Crystal	Space group	Functional	Result
Ga7PSb6	I-4m2	PET-OMAD-S (machine-learned potential)	lowest optical phonon at the zone centre (negative if imaginary) 35.69 cm⁻¹; mean lattice thermal conductivity at 300 K 13.92 W/(m K); lattice thermal conductivity across the c axis at 300 K 16.05 W/(m K); mean lattice thermal conductivity at 300 K with a single isotope of each element 14.13 W/(m K)
CsH2N	No. 11	AM05	lowest optical phonon at the zone centre (negative if imaginary) 37.82 cm⁻¹; mean electronic relative permittivity 2.805; long-wavelength refractive index (mean over directions) 1.675
B2Al4P5As	P3m1	r2SCAN	lowest optical phonon at the zone centre (negative if imaginary) 62.34 cm⁻¹
KScCdF6	P312	PBEsol	lowest optical phonon at the zone centre (negative if imaginary) 68.72 cm⁻¹; mean electronic relative permittivity 2.132; long-wavelength refractive index (mean over directions) 1.460; birefringence (extraordinary less ordinary index) -0.088
Cd5SSe2Te2	No. 160	PBEsol	lowest optical phonon at the zone centre (negative if imaginary) 36.75 cm⁻¹
GaAuBi2	R3m	PET-MAD-S 1.6 (machine-learned potential)	lowest optical phonon at the zone centre (negative if imaginary) 28.45 cm⁻¹
aluminum gallium boride (Al2GaB6)	No. 166	HSE06	lowest optical phonon at the zone centre (negative if imaginary) 161.6 cm⁻¹
Ru2Si	Fm-3m	HSE06	lowest optical phonon at the zone centre (negative if imaginary) 159.4 cm⁻¹